DFT results

[r²SCAN+rVV10] hexagonal Lu3NiRhIn4 (space group P-6), (11-20) slab, spin polarization neglected: surface energy per unit area = 1.58 J/m²
[r2SCAN meta-GGA] orthorhombic Sc3SeS2 (space group Immm), (010) slab: surface energy per unit area = 0.50 J/m²
[r2SCAN meta-GGA] triclinic Na4Ge2Te5 (space group P-1), (100) slab: surface energy per unit area = 0.20 J/m²
[r2SCAN meta-GGA] La11Mg9Co4 (space group Cmmm), (110) surface: surface energy per unit area = 0.81 J/m²